According to HSE06+D3, KPb2(CO3)2F (space group P63/mmc) has a magnetic moment of 0.00 μ_B/atom.
According to r2SCAN, Th2FeNiI (space group P-6m2) (remark: the magnetic order is undecided) has a magnetic moment of 0.34 μ_B/atom.
At the r2SCAN level, intermetallic Rb2Pt3Tl5 (space group Fmmm) shows a magnetic moment of 0.00 μ_B/atom.
According to r2SCAN, HfNi2Si2 (space group I4/mmm) has a magnetic moment of 0.00 μ_B/atom.
According to r2SCAN, filled Re3B-type V3PN has a magnetic moment of 0.00 μ_B/atom.
According to r2SCAN, intermetallic Gd2Cu3Sn6 (space group I4mm) (remark: the magnetic order is undecided) has a magnetic moment of 0.01 μ_B/atom.
According to HSE06, ZnBeTe2 (zinc beryllium telluride) (space group I-42d) has a magnetic moment of 0.00 μ_B/atom.
According to r2SCAN, Li4BrCl3 (space group Pm-3m) has a magnetic moment of 0.00 μ_B/atom.